Relaxed structures from a DFT study of RhCl3 adsorbed on Si-terminated MnP-type RhSi(011) (axes b < a < c) precovered with 7.6 Cl per nm²

They can include metastable forms and reference structures, such as a clean host or a free molecule. Learned potentials proposed many of the starting structures, and made any amorphous part.

A slab (Cl15Rh49Si48), relaxed in rev-vdW-DF2 with the first 48 atoms held:
112
Lattice="13.2151 0 0 -5.5688 11.9845 0 0 0 25" pbc="T T F"
Si 12.645 1.027 6
Si 5.431 1.414 6
Si 7.949 4.023 6
Si 0.735 4.41 6
Si 3.253 7.019 6
Si 9.255 7.406 6
Si -1.443 10.016 6
Si 4.559 10.403 6
Rh 10.353 0.718 6.726
Rh 1.421 2.201 6.726
Rh 5.657 3.714 6.726
Rh 9.94 5.197 6.726
Rh 0.961 6.71 6.726
Rh 5.244 8.194 6.726
Rh -3.735 9.707 6.726
Rh 0.548 11.19 6.726
Rh 3.475 0.243 6.992
Rh 7.711 1.756 6.992
Rh -1.221 3.239 6.992
Rh 3.015 4.752 6.992
Rh 7.298 6.235 6.992
Rh -1.681 7.748 6.992
Rh 2.602 9.231 6.992
Rh 6.838 10.744 6.992
Si 3.701 2.543 7.718
Si 9.702 2.93 7.718
Si -0.995 5.539 7.718
Si 5.006 5.926 7.718
Si 7.524 8.535 7.718
Si 0.31 8.922 7.718
Si 2.828 11.531 7.718
Si -4.386 11.918 7.718
Si 0.161 2.173 8.795
Si 6.162 2.559 8.795
Si 8.68 5.169 8.795
Si 1.466 5.556 8.795
Si 3.984 8.165 8.795
Si -3.23 8.552 8.795
Si -0.712 11.161 8.795
Si 5.289 11.548 8.795
Rh 6.848 0.35 9.521
Rh 11.084 1.863 9.521
Rh 2.152 3.346 9.521
Rh 6.388 4.859 9.521
Rh -2.544 6.343 9.521
Rh 1.692 7.856 9.521
Rh 5.975 9.339 9.521
Rh -3.004 10.852 9.521
Rh -0.458 4.399 9.714
Rh 4.242 1.411 9.752
Rh 8.444 2.934 9.798
Rh 3.751 5.93 9.797
Rh 8.059 7.398 9.794
Rh -0.939 8.924 9.799
Rh 3.36 10.393 9.794
Rh 7.577 11.926 9.805
Si 9.108 0.729 10.519
Si 1.946 1.093 10.494
Si 4.415 3.707 10.514
Si 10.479 4.076 10.459
Si -0.288 6.705 10.504
Si 5.784 7.054 10.516
Si 8.229 9.706 10.506
Si 1.083 10.054 10.546
Si 5.663 0.409 11.609
Si 11.661 0.828 11.642
Si 0.926 3.379 11.599
Si 6.935 3.796 11.608
Si 9.488 6.391 11.594
Si 2.248 6.785 11.633
Si 4.788 9.39 11.592
Si -2.395 9.794 11.594
Rh 3.34 0.143 12.181
Rh -1.393 3.153 12.157
Rh 7.641 1.583 12.327
Rh 2.956 4.565 12.259
Rh 7.188 6.093 12.314
Rh -1.759 7.567 12.322
Rh 2.49 9.081 12.316
Rh 6.769 10.563 12.324
Rh 0.311 5.607 12.434
Rh 0.702 1.147 12.523
Rh 9.213 4.143 12.465
Rh 4.546 7.146 12.501
Rh 8.838 8.6 12.502
Rh -0.167 10.15 12.541
Rh 4.14 11.582 12.473
Rh 4.989 2.627 12.552
Si -4.185 10.889 13.141
Si 9.926 1.978 13.306
Si 2.732 2.249 13.345
Si 5.161 4.973 13.348
Si -1.909 5.188 13.314
Si 0.453 7.915 13.337
Si 6.601 8.229 13.365
Si 1.92 11.234 13.364
Cl 6.394 1.96 14.418
Cl 8.115 5.114 14.391
Cl -2.99 7.928 14.42
Cl 3.363 8.074 14.405
Cl 5.496 10.902 14.39
Cl 2.113 3.992 14.575
Cl -1.253 11.003 14.691
Rh 2.264 0.263 14.769
Cl 0.166 1.309 15.005
Cl 9.981 1.942 15.368
Cl -1.69 5.046 15.36
Cl 5.097 4.996 15.415
Cl 0.367 7.837 15.4
Cl 6.729 8.162 15.425
Cl 2.02 11.134 15.424
Cl -3.23 11.805 16.973

A slab (Cl15Rh49Si48), relaxed in rev-vdW-DF2 with the first 48 atoms held:
112
Lattice="13.2151 0 0 -5.5688 11.9845 0 0 0 25" pbc="T T F"
Si 12.645 1.027 6
Si 5.431 1.414 6
Si 7.949 4.023 6
Si 0.735 4.41 6
Si 3.253 7.019 6
Si 9.255 7.406 6
Si -1.443 10.016 6
Si 4.559 10.403 6
Rh 10.353 0.718 6.726
Rh 1.421 2.201 6.726
Rh 5.657 3.714 6.726
Rh 9.94 5.197 6.726
Rh 0.961 6.71 6.726
Rh 5.244 8.194 6.726
Rh -3.735 9.707 6.726
Rh 0.548 11.19 6.726
Rh 3.475 0.243 6.992
Rh 7.711 1.756 6.992
Rh -1.221 3.239 6.992
Rh 3.015 4.752 6.992
Rh 7.298 6.235 6.992
Rh -1.681 7.748 6.992
Rh 2.602 9.231 6.992
Rh 6.838 10.744 6.992
Si 3.701 2.543 7.718
Si 9.702 2.93 7.718
Si -0.995 5.539 7.718
Si 5.006 5.926 7.718
Si 7.524 8.535 7.718
Si 0.31 8.922 7.718
Si 2.828 11.531 7.718
Si -4.386 11.918 7.718
Si 0.161 2.173 8.795
Si 6.162 2.559 8.795
Si 8.68 5.169 8.795
Si 1.466 5.556 8.795
Si 3.984 8.165 8.795
Si -3.23 8.552 8.795
Si -0.712 11.161 8.795
Si 5.289 11.548 8.795
Rh 6.848 0.35 9.521
Rh 11.084 1.863 9.521
Rh 2.152 3.346 9.521
Rh 6.388 4.859 9.521
Rh -2.544 6.343 9.521
Rh 1.692 7.856 9.521
Rh 5.975 9.339 9.521
Rh -3.004 10.852 9.521
Rh 4.246 1.412 9.736
Rh 8.447 2.934 9.788
Rh -0.459 4.396 9.787
Rh 3.752 5.913 9.775
Rh 8.047 7.392 9.796
Rh -0.947 8.922 9.771
Rh 3.369 10.399 9.772
Rh 7.575 11.921 9.786
Si 9.099 0.722 10.508
Si 1.971 1.064 10.477
Si 4.413 3.708 10.517
Si 10.48 4.057 10.509
Si -0.283 6.719 10.477
Si 8.248 9.716 10.506
Si 1.05 10.092 10.51
Si 5.755 7.054 10.573
Si 5.625 0.352 11.626
Si 11.646 0.787 11.592
Si 0.973 3.357 11.589
Si 6.936 3.79 11.603
Si 9.467 6.384 11.582
Si 2.319 6.793 11.592
Si 4.782 9.371 11.623
Si -2.377 9.833 11.653
Rh 3.305 0.162 12.204
Rh 2.446 9.113 12.173
Rh 7.636 1.57 12.277
Rh -1.348 3.068 12.298
Rh 2.943 4.568 12.303
Rh 7.179 6.07 12.328
Rh -1.738 7.558 12.272
Rh 6.792 10.56 12.297
Rh 0.3 5.541 12.428
Rh 0.698 1.145 12.477
Rh 5.01 2.597 12.491
Rh 9.234 4.148 12.489
Rh 8.846 8.571 12.454
Rh 4.152 11.595 12.482
Rh 4.543 7.167 12.594
Rh -0.108 10.161 12.597
Si 0.489 7.796 13.165
Si 9.826 1.957 13.33
Si -1.914 5.215 13.341
Si -4.15 10.947 13.298
Si 2.795 2.193 13.37
Si 5.13 4.931 13.364
Si 6.63 8.244 13.374
Si 1.974 11.209 13.437
Cl 6.35 1.801 14.382
Cl -0.46 2.088 14.382
Cl 1.656 4.928 14.38
Cl 8.056 5.074 14.403
Cl -3.024 7.863 14.351
Cl 5.559 10.927 14.387
Rh 1.472 9.04 14.714
Cl 3.45 7.854 14.85
Cl -0.65 10.055 15.079
Cl 9.732 2.034 15.392
Cl 2.857 2.099 15.427
Cl 5.035 4.873 15.426
Cl -1.768 5.155 15.404
Cl 6.771 8.14 15.433
Cl -4.078 10.897 15.358
Cl 2.37 11.276 15.568

A slab (Cl15Rh49Si48), relaxed in rev-vdW-DF2 with the first 48 atoms held:
112
Lattice="13.2151 0 0 -5.5688 11.9845 0 0 0 25" pbc="T T F"
Si 12.645 1.027 6
Si 5.431 1.414 6
Si 7.949 4.023 6
Si 0.735 4.41 6
Si 3.253 7.019 6
Si 9.255 7.406 6
Si -1.443 10.016 6
Si 4.559 10.403 6
Rh 10.353 0.718 6.726
Rh 1.421 2.201 6.726
Rh 5.657 3.714 6.726
Rh 9.94 5.197 6.726
Rh 0.961 6.71 6.726
Rh 5.244 8.194 6.726
Rh -3.735 9.707 6.726
Rh 0.548 11.19 6.726
Rh 3.475 0.243 6.992
Rh 7.711 1.756 6.992
Rh -1.221 3.239 6.992
Rh 3.015 4.752 6.992
Rh 7.298 6.235 6.992
Rh -1.681 7.748 6.992
Rh 2.602 9.231 6.992
Rh 6.838 10.744 6.992
Si 3.701 2.543 7.718
Si 9.702 2.93 7.718
Si -0.995 5.539 7.718
Si 5.006 5.926 7.718
Si 7.524 8.535 7.718
Si 0.31 8.922 7.718
Si 2.828 11.531 7.718
Si -4.386 11.918 7.718
Si 0.161 2.173 8.795
Si 6.162 2.559 8.795
Si 8.68 5.169 8.795
Si 1.466 5.556 8.795
Si 3.984 8.165 8.795
Si -3.23 8.552 8.795
Si -0.712 11.161 8.795
Si 5.289 11.548 8.795
Rh 6.848 0.35 9.521
Rh 11.084 1.863 9.521
Rh 2.152 3.346 9.521
Rh 6.388 4.859 9.521
Rh -2.544 6.343 9.521
Rh 1.692 7.856 9.521
Rh 5.975 9.339 9.521
Rh -3.004 10.852 9.521
Rh -0.457 4.406 9.742
Rh -0.94 8.94 9.746
Rh 4.245 1.413 9.762
Rh 8.448 2.934 9.793
Rh 3.749 5.931 9.783
Rh 8.05 7.387 9.761
Rh 3.358 10.396 9.795
Rh 7.577 11.935 9.825
Si 9.103 0.731 10.521
Si 1.966 1.074 10.515
Si 4.411 3.718 10.505
Si 10.486 4.076 10.499
Si -0.283 6.711 10.484
Si 5.778 7.065 10.499
Si 8.219 9.711 10.517
Si 1.073 10.053 10.521
Si 5.671 0.407 11.599
Si 11.624 0.842 11.64
Si 0.9 3.361 11.595
Si 6.948 3.791 11.586
Si 9.497 6.429 11.647
Si 2.213 6.788 11.597
Si 4.762 9.394 11.598
Si -2.451 9.757 11.659
Rh 3.386 0.107 12.201
Rh -1.692 7.55 12.187
Rh 7.637 1.584 12.334
Rh -1.409 3.177 12.253
Rh 2.932 4.562 12.27
Rh 7.169 6.106 12.265
Rh 2.464 9.074 12.301
Rh 6.728 10.549 12.351
Rh 0.626 1.094 12.478
Rh 5.032 2.65 12.509
Rh 9.176 4.148 12.458
Rh 0.32 5.596 12.502
Rh 4.492 7.116 12.464
Rh 8.805 8.611 12.452
Rh -0.174 10.141 12.491
Rh 4.129 11.598 12.486
Si 2.77 2.306 13.174
Si 9.888 1.999 13.321
Si -1.958 5.335 13.317
Si 6.537 8.222 13.301
Si 1.901 11.229 13.349
Si 5.117 4.968 13.354
Si 0.377 7.935 13.354
Si -4.298 10.829 13.418
Cl 6.434 2.017 14.422
Cl 1.681 4.781 14.401
Cl 8.026 5.138 14.36
Cl 3.292 8.048 14.379
Cl 5.487 10.934 14.412
Cl -1.284 11.399 14.544
Rh 2.25 0.752 14.71
Cl 0.121 1.739 14.834
Cl 9.97 1.997 15.381
Cl 4.955 4.925 15.407
Cl -2.04 5.415 15.375
Cl 0.22 8.025 15.407
Cl 6.596 8.043 15.356
Cl 1.969 11.139 15.409
Cl -4.28 10.327 15.496
Cl 2.959 1.46 16.761

A slab (Cl15Rh49Si48), relaxed in rev-vdW-DF2 with the first 48 atoms held:
112
Lattice="13.2151 0 0 -5.5688 11.9845 0 0 0 25" pbc="T T F"
Si 12.645 1.027 6
Si 5.431 1.414 6
Si 7.949 4.023 6
Si 0.735 4.41 6
Si 3.253 7.019 6
Si 9.255 7.406 6
Si -1.443 10.016 6
Si 4.559 10.403 6
Rh 10.353 0.718 6.726
Rh 1.421 2.201 6.726
Rh 5.657 3.714 6.726
Rh 9.94 5.197 6.726
Rh 0.961 6.71 6.726
Rh 5.244 8.194 6.726
Rh -3.735 9.707 6.726
Rh 0.548 11.19 6.726
Rh 3.475 0.243 6.992
Rh 7.711 1.756 6.992
Rh -1.221 3.239 6.992
Rh 3.015 4.752 6.992
Rh 7.298 6.235 6.992
Rh -1.681 7.748 6.992
Rh 2.602 9.231 6.992
Rh 6.838 10.744 6.992
Si 3.701 2.543 7.718
Si 9.702 2.93 7.718
Si -0.995 5.539 7.718
Si 5.006 5.926 7.718
Si 7.524 8.535 7.718
Si 0.31 8.922 7.718
Si 2.828 11.531 7.718
Si -4.386 11.918 7.718
Si 0.161 2.173 8.795
Si 6.162 2.559 8.795
Si 8.68 5.169 8.795
Si 1.466 5.556 8.795
Si 3.984 8.165 8.795
Si -3.23 8.552 8.795
Si -0.712 11.161 8.795
Si 5.289 11.548 8.795
Rh 6.848 0.35 9.521
Rh 11.084 1.863 9.521
Rh 2.152 3.346 9.521
Rh 6.388 4.859 9.521
Rh -2.544 6.343 9.521
Rh 1.692 7.856 9.521
Rh 5.975 9.339 9.521
Rh -3.004 10.852 9.521
Rh 4.245 1.415 9.727
Rh 8.444 2.935 9.78
Rh -0.474 4.391 9.759
Rh 3.753 5.93 9.794
Rh 8.059 7.402 9.8
Rh -0.948 8.903 9.766
Rh 3.367 10.401 9.805
Rh 7.568 11.917 9.8
Si 1.958 1.088 10.448
Si 9.083 0.733 10.535
Si 4.423 3.709 10.505
Si 10.467 4.067 10.501
Si -0.289 6.708 10.511
Si 5.787 7.058 10.519
Si 8.235 9.714 10.525
Si 1.08 10.043 10.53
Si 5.652 0.387 11.625
Si 11.632 0.791 11.594
Si 0.949 3.417 11.559
Si 6.905 3.772 11.612
Si 9.479 6.407 11.603
Si 2.267 6.8 11.622
Si 4.827 9.417 11.614
Si -2.371 9.81 11.621
Rh 3.341 0.104 12.131
Rh 2.945 4.583 12.248
Rh 7.626 1.565 12.303
Rh -1.346 3.095 12.26
Rh 7.187 6.074 12.316
Rh -1.74 7.587 12.31
Rh 2.519 9.081 12.321
Rh 6.804 10.597 12.374
Rh 0.723 1.178 12.47
Rh 4.951 2.621 12.522
Rh 9.214 4.131 12.481
Rh 0.318 5.622 12.456
Rh 4.566 7.152 12.505
Rh 8.854 8.621 12.502
Rh -0.12 10.134 12.502
Rh 4.149 11.615 12.521
Si -4.091 10.986 13.214
Si 5.138 4.965 13.349
Si -1.927 5.232 13.298
Si 0.477 7.911 13.32
Si 9.786 1.961 13.365
Si 2.671 2.296 13.394
Si 6.629 8.241 13.361
Si 1.891 11.223 13.357
Cl -0.539 2.027 14.366
Cl 8.075 5.1 14.401
Cl -2.961 8.014 14.417
Cl 3.364 8.077 14.407
Cl 5.524 10.959 14.444
Cl 6.049 1.791 14.541
Cl 2.004 4.132 14.522
Rh 3.878 0.866 14.681
Cl -3.514 11.37 15.28
Cl 9.623 1.991 15.425
Cl 5.056 4.953 15.412
Cl -1.785 5.115 15.353
Cl 0.329 7.924 15.383
Cl 6.728 8.16 15.425
Cl 1.892 11.094 15.423
Cl 3.948 1.389 16.926

A slab (Cl12Rh48Si48), relaxed in rev-vdW-DF2 with the first 48 atoms held:
108
Lattice="13.2151 0 0 -5.5688 11.9845 0 0 0 25" pbc="T T F"
Si 12.645 1.027 6
Si 5.431 1.414 6
Si 7.949 4.023 6
Si 0.735 4.41 6
Si 3.253 7.019 6
Si 9.255 7.406 6
Si -1.443 10.016 6
Si 4.559 10.403 6
Rh 10.353 0.718 6.726
Rh 1.421 2.201 6.726
Rh 5.657 3.714 6.726
Rh 9.94 5.197 6.726
Rh 0.961 6.71 6.726
Rh 5.244 8.194 6.726
Rh -3.735 9.707 6.726
Rh 0.548 11.19 6.726
Rh 3.475 0.243 6.992
Rh 7.711 1.756 6.992
Rh -1.221 3.239 6.992
Rh 3.015 4.752 6.992
Rh 7.298 6.235 6.992
Rh -1.681 7.748 6.992
Rh 2.602 9.231 6.992
Rh 6.838 10.744 6.992
Si 3.701 2.543 7.718
Si 9.702 2.93 7.718
Si -0.995 5.539 7.718
Si 5.006 5.926 7.718
Si 7.524 8.535 7.718
Si 0.31 8.922 7.718
Si 2.828 11.531 7.718
Si -4.386 11.918 7.718
Si 0.161 2.173 8.795
Si 6.162 2.559 8.795
Si 8.68 5.169 8.795
Si 1.466 5.556 8.795
Si 3.984 8.165 8.795
Si -3.23 8.552 8.795
Si -0.712 11.161 8.795
Si 5.289 11.548 8.795
Rh 6.848 0.35 9.521
Rh 11.084 1.863 9.521
Rh 2.152 3.346 9.521
Rh 6.388 4.859 9.521
Rh -2.544 6.343 9.521
Rh 1.692 7.856 9.521
Rh 5.975 9.339 9.521
Rh -3.004 10.852 9.521
Rh 4.238 1.401 9.711
Rh 8.451 2.949 9.734
Rh -0.462 4.401 9.791
Rh 3.747 5.908 9.759
Rh 8.061 7.402 9.794
Rh -0.958 8.915 9.77
Rh 3.379 10.402 9.769
Rh 7.572 11.924 9.786
Si 9.101 0.728 10.477
Si 1.962 1.079 10.466
Si 4.408 3.704 10.505
Si 10.471 4.061 10.511
Si -0.288 6.723 10.489
Si 5.78 7.048 10.522
Si 8.242 9.72 10.525
Si 1.092 10.074 10.493
Si 11.621 0.786 11.603
Si 0.956 3.397 11.602
Si 6.948 3.758 11.637
Si 9.5 6.394 11.604
Si 2.352 6.838 11.612
Si 5.643 0.421 11.69
Si 4.777 9.376 11.667
Si -2.427 9.827 11.666
Rh 3.306 0.167 12.171
Rh 7.698 1.559 12.18
Rh -1.353 3.07 12.297
Rh 2.945 4.601 12.298
Rh 7.201 6.065 12.302
Rh -1.737 7.585 12.338
Rh 2.453 9.155 12.274
Rh 6.786 10.568 12.312
Rh 0.307 5.581 12.441
Rh -0.17 10.139 12.434
Rh 0.688 1.152 12.465
Rh 4.992 2.623 12.452
Rh 9.238 4.138 12.492
Rh 4.586 7.127 12.488
Rh 8.841 8.576 12.48
Rh 4.134 11.597 12.492
Si 0.564 7.948 13.01
Si 2.772 2.213 13.305
Si 5.173 4.891 13.31
Si -1.901 5.223 13.337
Si 6.602 8.229 13.342
Si -4.158 10.974 13.306
Si 1.827 11.347 13.286
Si 9.759 1.947 13.357
Cl -0.467 2.107 14.385
Cl 1.737 5.124 14.393
Cl 8.059 5.1 14.395
Cl -2.983 7.98 14.411
Cl 5.514 10.962 14.397
Cl 1.437 11.435 15.321
Cl 9.642 1.956 15.418
Cl 2.925 2.148 15.361
Cl 5.019 4.95 15.372
Cl -1.806 5.162 15.402
Cl 6.582 8.135 15.407
Cl -4.069 10.95 15.368
